| Compound | Case | Method | Remark | ΔE_ads before reaction (negative if bound) [eV] | E(product) − E(separated reactants) [eV] |
|---|---|---|---|---|---|
| bare silicon (001) wafer surface, 2×1 reconstructed | reaction SbCl3(g) → SbCl2* + Cl* (dissociative adsorption; the two halves go to the two atoms of one dimer) at whichever two nearby dimer atoms give the lowest path (bare Si and bare Si), 2.36 nm² simulation cell | RPBE//r2SCAN+rVV10 | not checked against measurements | 0.03 | -1.94 |